DFT results

Task: estimate the HSE06 result for the nitrogen–scandium complex (Nᵢ–Sc_Al) in AlN (q = +1, S = 1, approx. Cs point group).
Answer: integrated spin density summed over all Al sites 0.12 electrons, integrated spin density summed over all N sites 1.82 electrons and integrated spin density summed over all Sc sites 0.06 electrons

Task: estimate the PBEsol on HSE06 geometries result for the tungsten–aluminum complex (W_Hf–Al_Hf) in HfZrO₄ [Pc, #7] (ferroelectric orthorhombic phase with alternating (001) planes of Hf and Zr, q = -2, S = 3/2, near-C1 symmetry).
Answer: integrated spin density summed over all Al sites 0.00 electrons, integrated spin density summed over all Hf sites 0.06 electrons, integrated spin density summed over all O sites 0.71 electrons, integrated spin density summed over all W sites 2.00 electrons and integrated spin density summed over all Zr sites 0.23 electrons

Task: estimate the HSE06 result for Cl on O's site next to Zr on Al's site in α-Al2O3 [R-3c] (charge +1, spin 1/2, about C1 symmetry).
Answer: integrated spin density summed over all Al sites 0.04 electrons, integrated spin density summed over all Cl sites 0.05 electrons, integrated spin density summed over all O sites 0.23 electrons and integrated spin density summed over all Zr sites 0.68 electrons

Task: estimate the PBEsol on HSE06 geometries result for the gallium–aluminum complex (Ga_Ti–Al_Ti) in rutile TiO₂ (charge state -1, total spin 1/2, approximate point group C1) (remark: this charge is never the stable one).
Answer: integrated spin density summed over all Al sites 0.00 electrons, integrated spin density summed over all Ga sites -0.01 electrons, integrated spin density summed over all O sites 1.09 electrons and integrated spin density summed over all Ti sites -0.08 electrons